First-principles data

formula	space group	functional	result	experiment
Ba4Fe4O9F2	P2	r2SCAN	density 5.82 g/cm^3; atomisation energy per atom 5.36 eV atom⁻¹	-
tetragonal MoOBr4	I4	r2SCAN+rVV10	density 4.62 g/cm^3; E_hull (compound itself excluded from the hull) -19 meV/atom; atomisation energy per atom 3.38 eV atom⁻¹	-
rhombohedral NaSbBr6	R-3	r2SCAN	density 4.01 g/cm^3; E_hull (compound itself excluded from the hull) 37 meV/atom; atomisation energy per atom 2.23 eV atom⁻¹	-
tetragonal Mg5Mn2Sn2Te3	I4/mmm	r2SCAN	density 4.97 g/cm^3; E_hull (compound itself excluded from the hull) 55 meV/atom; atomisation energy per atom 2.92 eV atom⁻¹; Fermi-level density of states 0.29 per eV per atom	-
rock-salt LaAs	-	r2SCAN	density 5.96 g/cm^3; atomisation energy per atom 5.24 eV atom⁻¹	cohesive energy = 1039 kJ/mol, or 5.384 eV per atom (heats of formation)
orthorhombic BaCoO3	Cmc2_1	r2SCAN+U	density 4.77 g/cm^3	BaCoO3 (BaNiO3 type, P63/mmc): density = 6.1 g/cm³
orthorhombic BiHgO2I	Pnma	r2SCAN+rVV10	density 8.44 g/cm^3; atomisation energy per atom 2.92 eV atom⁻¹	-
rhombohedral U3P3S	R3c	r2SCAN	density 9.57 g/cm^3; E_hull (compound itself excluded from the hull) 13 meV/atom; atomisation energy per atom 5.60 eV atom⁻¹; Fermi-level density of states 0.63 per eV per atom	-
trigonal V2MoO8	P-3m1	r2SCAN+rVV10	density 3.69 g/cm^3; E_hull (compound itself excluded from the hull) 78 meV/atom; atomisation energy per atom 5.79 eV atom⁻¹	-
tetragonal ReO2	I4/m	r2SCAN	density 10.63 g/cm^3; E_hull (compound itself excluded from the hull) 143 meV/atom; atomisation energy per atom 5.91 eV atom⁻¹; Fermi-level density of states 0.17 per eV per atom	ReO2 (phase not stated): density = 11.4 g/cm³ (298 K)
NaAuF4	Pcca	r2SCAN	density 5.73 g/cm^3; atomisation energy per atom 3.18 eV atom⁻¹	NaAuF4 (KBrF4 type, I4/mcm): density = 5.88 g/cm³ (powder, X-ray density)
hexagonal LaMn2Ni4	P6_3/mmc	r2SCAN	density 7.76 g/cm^3; E_hull (compound itself excluded from the hull) 109 meV/atom; atomisation energy per atom 4.32 eV atom⁻¹; Fermi-level density of states 0.52 per eV per atom	-